Simulation summary

| formula | space group | theory | atomic volume [A^3/atom] |
|---|---|---|---|
| Ba₂Cu₃FO₆Y | Pmmm, no. 47 | r2SCAN+U | 13.7 |